O6 Pb2 Sc1 Ta1 in Amm2, neutral O interstitial, vs. pure elements, 30 atoms/cell by r2SCAN → defect formation energy 0.93 eV
Ge2 Si4 W3 in Fmm2, (010) surface plane, 6.9 Å thick by PBE (remark: doubtful: it includes the strain energy of another functional's geometry) → specific surface energy 1.84 J/m2
ε-tungsten semicarbide, C-site S (site 2 of 2), 1-in-9 replacement by PBE (remark: doubtful: it includes the strain energy of another functional's geometry) → substitution energy 2.72 eV
Hg1 S3 Zr1 in R-3c, (11-20) surface plane, 9.9 Å thick by PBEsol → specific surface energy 0.51 J/m2